Simulation summary

r2SCAN meta-GGA gives Sr2InRuO6 (Fm-3m) a shortest Ru–O distance of 1.93 Å, a shortest In–O distance of 2.10 Å and a shortest Sr–O distance of 2.86 Å. r2SCAN+rVV10 gives C₁₁H₁₆O₆ (P2₁) a shortest H–O distance of 0.97 Å, a shortest C–H distance of 1.09 Å and a shortest C–O distance of 1.21 Å. r2SCAN meta-GGA predicts that GdYS₂F₂ (P4mm) has a shortest Y–F distance of 2.45 Å, a shortest Gd–F distance of 2.47 Å, a shortest Y–S distance of 2.82 Å and a shortest Gd–S distance of 2.83 Å. r2SCAN meta-GGA gives Ba₂Mg₃AuSn₄ (P4̄m2) a shortest Mg–Sn distance of 2.83 Å, a shortest Au–Sn distance of 2.87 Å and a shortest Ba–Sn distance of 3.68 Å. r2SCAN meta-GGA gives Ca3Ga3Al (C2/m) a Ga–Ga nearest-neighbor distance of 2.55 Å, a shortest Ga–Al distance of 2.63 Å and a shortest Ca–Ga distance of 3.13 Å. r2SCAN+rVV10 gives LaPtSb (P6₃/mmc) a shortest Pt–Sb distance of 2.65 Å, a shortest La–Pt distance of 3.29 Å and a shortest La–Sb distance of 3.31 Å. r2SCAN meta-GGA predicts that K3Tl2InO6 (C2/m) has a shortest In–O distance of 2.23 Å, a shortest Tl–O distance of 2.32 Å and a shortest K–O distance of 2.69 Å. r2SCAN+rVV10 predicts that C9H21AuBr5P (Cc) has a shortest C–H distance of 1.09 Å, a shortest C–P distance of 1.83 Å, a shortest Au–P distance of 2.35 Å, a Br–Br nearest-neighbor distance of 2.40 Å and a shortest Au–Br distance of 2.43 Å.